Calculated properties

Hf4Sb2AsP [P-3m1, trigonal]; HSE06; enthalpy of formation: -1.03 eV/atom
Mn4Fe8NiPd [C2]; r2SCAN (remark: doubtful: the result may owe much to the strain of another method's geometry); magnetic moment per atom: 2.56 μ_B/atom
V4Hf3N7 [C2/m, monoclinic]; PBEsol; bulk modulus B0: 267 GPa
Gd2C [R-3m]; HSE06; DOS within ~0.2 eV of EF: 0.383 states/eV per atom; spin polarization ratio near the Fermi energy: 24.82 %; shear modulus (VRH average): 27.41 GPa; Young's modulus E in the Hill approximation: 69.66 GPa; elastic constant C11: 140.9 GPa; elastic constant C12: 38.17 GPa